ordered Cs0.5K0.5CaP (P4mm) was studied in DFT (PBEsol), where its bulk modulus B equals 25 GPa.